NH2-terminated α-cristobalite SiO2(101) (4.9 NH2/nm²), band of the antisymmetric Si-C stretch of CH3 bonded to Si (mixed with the symmetric Si-N stretch of NH bonded to two Si; the higher in wavenumber of 2 such; one mode per cell) at the reacting site after the step N-H* + SiMe3(NMe2) → N-SiMe3* + HNMe2, 1.6 nm² cell by r2SCAN+rVV10 (remark: one of several forms of this termination; the product may have lower forms) => ⟨d⟩ of the stretching bonds 1.869 Å, longitudinal interatomic force constant (Cartesian IFC) of the bond 14.8 eV/Å², weight of the assigned motion in the band 34 %